First-principles data

DFT-HSE06 predicts that SC16 AsGa(001) surface (10.4 Å thick film) has a computed minimum direct band gap of 1.227 eV. Measurements on bulk AsGa (zincblende, F-43m) find a band gap of 1.43 eV.

DFT-HSE06 gives BrCsO$_{4}$ (space group I4$_{1}$/amd) a computed minimum direct band gap of 5.835 eV.